Mo4AlSi3Ge4 (space group Imm2) by r2SCAN+rVV10 -> density of states within about 0.4 eV of the Fermi level 0.285 states/eV per atom, energy of mixing from MoAlGe and MoSiGe in the I4mm structure -18.05 meV/atom
La3Rh18Ga2Si10 (space group C2), well-separated dopants by SOGGA -> density of states within about 0.4 eV of the Fermi level 0.392 states/eV per atom
LaHg2Zn (space group Fm-3m), Cd substituting for Zn, 1 in 8 by r²SCAN -> density of states within about 0.4 eV of the Fermi level 0.399 states/eV per atom
Hf3Ta2NbN6 (space group P3m1), neutral Nb-on-Hf antisite (site 2 of 3), supercell size: 48 atoms by HSE06 -> density of states within about 0.4 eV of the Fermi level 0.225 states/eV per atom
Mg2WMoO6 (space group R3), Cl dopant on an O site (site 2 of 2), on 1 of 24 sublattice sites by r²SCAN -> density of states within about 0.4 eV of the Fermi level 0.172 states/eV per atom, spin polarisation near the Fermi level -88.37 %, net spin moment of the cell 7 μB, largest spin moment on one atom 1.783 μB
SrCa2Mg9 (space group R-3m) by HSE06 -> density of states within about 0.4 eV of the Fermi level 0.508 states/eV per atom
CaY2SnN (space group P4/mmm), neutral B interstitial, supercell size: 30 atoms by r²SCAN -> density of states within about 0.4 eV of the Fermi level 0.311 states/eV per atom
RbIn4 (space group I4/mmm), neutral In vacancy (4-fold site), 25-atom cell by GAM -> density of states within about 0.4 eV of the Fermi level 0.406 states/eV per atom